DFT results

We ran rev-vdW-DF2 on CCHCHCCCO* on Mo(111) and found that its shortest bond from adsorbate C to surface Mo is 2.08 Å, its shortest bond from adsorbate O to surface Mo is 2.03 Å, its longest C-C bond length within the adsorbate is 1.46 Å, its C-H bond length within the adsorbate is 1.10 Å and its C-O bond length within the adsorbate is 1.35 Å.